Computed values

When rhombohedral Cu2Ti3Nb(PO4)6 in R3, no. 146 is calculated with r2SCAN+U, the main component Vzz of the EFG tensor at Nb is -1.65 ×10²¹ V/m², the EFG asymmetry parameter η at the Nb site is 0.00, the magnitude of CQ(Nb) is 12.7 MHz and the highest NQR transition frequency for Nb is 2.12 MHz.

When rhombohedral Mg4NiPd3 in R-3m, no. 166 is calculated with r2SCAN meta-GGA, the main component Vzz of the EFG tensor at Ni is 0.27 ×10²¹ V/m², the EFG asymmetry parameter η at the Ni site is 0.00, the magnitude of CQ(Ni) is 1.06 MHz and the highest NQR transition frequency for Ni is 0.530 MHz.

When Ag3ReBr2F6 in C2/m is calculated with r2SCAN meta-GGA, the main component Vzz of the EFG tensor at Re is 28.8 ×10²¹ V/m², the EFG asymmetry parameter η at the Re site is 0.65, the magnitude of CQ(Re) is 1352 MHz, the highest NQR transition frequency for Re is 379 MHz, the main component Vzz of the EFG tensor at Br is 16.1 ×10²¹ V/m² and the EFG asymmetry parameter η at the Br site is 0.63.

We ran r2SCAN meta-GGA on monoclinic Zr4Mn2In5 in P2/m, no. 10 and found that its main component Vzz of the EFG tensor at Mn is -5.07 ×10²¹ V/m², its EFG asymmetry parameter η at the Mn site is 0.33, its magnitude of CQ(Mn) is 40.5 MHz and its highest NQR transition frequency for Mn is 11.9 MHz.

We ran r2SCAN+rVV10 on CsRbGa2I8 in R-3 and found that its main component Vzz of the EFG tensor at Cs is -3.03 ×10²¹ V/m², its EFG asymmetry parameter η at the Cs site is 0.00, its magnitude of CQ(Cs) is 0.251 MHz, its highest NQR transition frequency for Cs is 0.054 MHz, its main component Vzz of the EFG tensor at Rb is -0.168 ×10²¹ V/m² and its EFG asymmetry parameter η at the Rb site is 0.00.

We ran r2SCAN meta-GGA on tetragonal EuMoO4 (europium(II) molybdate) in I4_1/a, no. 88 and found that its main component Vzz of the EFG tensor at Eu is -6.19 ×10²¹ V/m², its EFG asymmetry parameter η at the Eu site is 0.00, its magnitude of CQ(Eu) is 135 MHz, its highest NQR transition frequency for Eu is 40.6 MHz, its main component Vzz of the EFG tensor at Mo is 4.80 ×10²¹ V/m² and its EFG asymmetry parameter η at the Mo site is 0.00.

We ran r2SCAN+U on trigonal Sr3Mn2IrO9 in P-3m1, no. 164 and found that its main component Vzz of the EFG tensor at Mn is -0.16 ×10²¹ V/m², its EFG asymmetry parameter η at the Mn site is 0.00, its magnitude of CQ(Mn) is 1.30 MHz and its highest NQR transition frequency for Mn is 0.390 MHz.

When CsHg2 in Imma is calculated with r2SCAN meta-GGA, the main component Vzz of the EFG tensor at Cs is 1.43 ×10²¹ V/m², the EFG asymmetry parameter η at the Cs site is 0.40, the magnitude of CQ(Cs) is 0.119 MHz and the highest NQR transition frequency for Cs is 0.025 MHz.

We ran r2SCAN+U on tetragonal MnZrSnO6 in P4_2nm, no. 102 and found that its main component Vzz of the EFG tensor at Mn is -0.60 ×10²¹ V/m², its EFG asymmetry parameter η at the Mn site is 0.97, its magnitude of CQ(Mn) is 4.75 MHz, its highest NQR transition frequency for Mn is 1.26 MHz, its main component Vzz of the EFG tensor at Zr is 6.82 ×10²¹ V/m² and its EFG asymmetry parameter η at the Zr site is 0.46.

We ran r2SCAN meta-GGA on Hf3RhPd2Al3 in P-62m and found that its main component Vzz of the EFG tensor at Hf is 5.62 ×10²¹ V/m², its EFG asymmetry parameter η at the Hf site is 0.28, its magnitude of CQ(Hf) is 458 MHz, its highest NQR transition frequency for Hf is 97.4 MHz, its main component Vzz of the EFG tensor at Rh is 8.28 ×10²¹ V/m² and its EFG asymmetry parameter η at the Rh site is 0.00.

We ran r2SCAN+U on monoclinic FeGaSbO6 in C2/c, no. 15 and found that its main component Vzz of the EFG tensor at Fe is 9.08 ×10²¹ V/m², its EFG asymmetry parameter η at the Fe site is 0.25, its main component Vzz of the EFG tensor at Ga is -4.14 ×10²¹ V/m², its EFG asymmetry parameter η at the Ga site is 0.52, its magnitude of CQ(Ga) is 17.1 MHz and its highest NQR transition frequency for Ga is 8.94 MHz.

We ran r2SCAN meta-GGA on tetragonal CrNiIr6 in P4/mmm, no. 123 and found that its main component Vzz of the EFG tensor at Cr is 0.02 ×10²¹ V/m², its main component Vzz of the EFG tensor at Ni is -0.87 ×10²¹ V/m², its EFG asymmetry parameter η at the Ni site is 0.00, its magnitude of CQ(Ni) is 3.41 MHz and its highest NQR transition frequency for Ni is 1.71 MHz.

We ran r2SCAN+rVV10 on trigonal SrYInBr6 in P-31c, no. 163 and found that its main component Vzz of the EFG tensor at In is 0.80 ×10²¹ V/m², its EFG asymmetry parameter η at the In site is 0.00, its magnitude of CQ(In) is 15.0 MHz, its highest NQR transition frequency for In is 2.49 MHz, its main component Vzz of the EFG tensor at Br is -8.79 ×10²¹ V/m² and its EFG asymmetry parameter η at the Br site is 0.90.

We ran r2SCAN+rVV10 on Sc6Sn2BiTe3 in C2/m and found that its main component Vzz of the EFG tensor at Sn is -0.68 ×10²¹ V/m², its EFG asymmetry parameter η at the Sn site is 0.27, its main component Vzz of the EFG tensor at Bi is 0.98 ×10²¹ V/m², its EFG asymmetry parameter η at the Bi site is 0.87, its magnitude of CQ(Bi) is 9.98 MHz and its highest NQR transition frequency for Bi is 1.56 MHz.

When rhombohedral FeNiCu2 in R3m, no. 160 is calculated with r2SCAN meta-GGA, the main component Vzz of the EFG tensor at Fe is 3.83 ×10²¹ V/m², the EFG asymmetry parameter η at the Fe site is 0.00, the main component Vzz of the EFG tensor at Ni is -1.00 ×10²¹ V/m², the EFG asymmetry parameter η at the Ni site is 0.00, the magnitude of CQ(Ni) is 3.91 MHz and the highest NQR transition frequency for Ni is 1.95 MHz.

When tetragonal Y2ScMg3 in P4/mmm, no. 123 is calculated with r2SCAN meta-GGA, the main component Vzz of the EFG tensor at Y is -0.61 ×10²¹ V/m², the EFG asymmetry parameter η at the Y site is 0.00, the main component Vzz of the EFG tensor at Sc is 0.42 ×10²¹ V/m², the EFG asymmetry parameter η at the Sc site is 0.00, the magnitude of CQ(Sc) is 2.24 MHz and the highest NQR transition frequency for Sc is 0.480 MHz.

When monoclinic InIrO4 in P2/c, no. 13 is calculated with r2SCAN meta-GGA, the main component Vzz of the EFG tensor at In is -6.62 ×10²¹ V/m², the EFG asymmetry parameter η at the In site is 0.60, the magnitude of CQ(In) is 124 MHz and the highest NQR transition frequency for In is 20.0 MHz.

When tetragonal Y2Ni2Ag in P4/mbm, no. 127 is calculated with r2SCAN meta-GGA, the main component Vzz of the EFG tensor at Ag is 9.47 ×10²¹ V/m² and the EFG asymmetry parameter η at the Ag site is 0.00.

When tetragonal YNi4Ga8 in I4/mmm, no. 139 is calculated with r2SCAN meta-GGA, the main component Vzz of the EFG tensor at Y is 3.65 ×10²¹ V/m², the EFG asymmetry parameter η at the Y site is 0.00, the main component Vzz of the EFG tensor at Ni is -2.80 ×10²¹ V/m², the EFG asymmetry parameter η at the Ni site is 0.09, the magnitude of CQ(Ni) is 11.0 MHz and the highest NQR transition frequency for Ni is 5.50 MHz.

When tetragonal SrFeRhSi2 in I-4m2, no. 119 is calculated with r2SCAN meta-GGA, the main component Vzz of the EFG tensor at Rh is -1.92 ×10²¹ V/m², the EFG asymmetry parameter η at the Rh site is 0.50, the main component Vzz of the EFG tensor at Si is 3.60 ×10²¹ V/m² and the EFG asymmetry parameter η at the Si site is 0.46.

When cubic CaAu3Ga in Pa-3, no. 205 is calculated with r2SCAN meta-GGA, the main component Vzz of the EFG tensor at Ca is 1.12 ×10²¹ V/m², the EFG asymmetry parameter η at the Ca site is 0.00, the magnitude of CQ(Ca) is 1.11 MHz, the highest NQR transition frequency for Ca is 0.237 MHz, the main component Vzz of the EFG tensor at Ga is 6.36 ×10²¹ V/m² and the EFG asymmetry parameter η at the Ga site is 0.00.

When monoclinic La2Sc3Rh2 in C2/m, no. 12 is calculated with r2SCAN meta-GGA, the main component Vzz of the EFG tensor at La is -12.2 ×10²¹ V/m², the EFG asymmetry parameter η at the La site is 0.25, the magnitude of CQ(La) is 60.8 MHz, the highest NQR transition frequency for La is 12.9 MHz, the main component Vzz of the EFG tensor at Rh is 6.76 ×10²¹ V/m² and the EFG asymmetry parameter η at the Rh site is 0.57.

We ran r2SCAN meta-GGA on monoclinic FrRb5F6 in C2/m, no. 12 and found that its main component Vzz of the EFG tensor at Fr is 2.17 ×10²¹ V/m² and its EFG asymmetry parameter η at the Fr site is 0.05.

We ran r2SCAN meta-GGA on monoclinic SrBePaN3 in P2_1/m, no. 11 and found that its main component Vzz of the EFG tensor at Sr is -5.75 ×10²¹ V/m², its EFG asymmetry parameter η at the Sr site is 0.09, its magnitude of CQ(Sr) is 42.4 MHz, its highest NQR transition frequency for Sr is 7.06 MHz, its main component Vzz of the EFG tensor at Be is -0.69 ×10²¹ V/m² and its EFG asymmetry parameter η at the Be site is 0.05.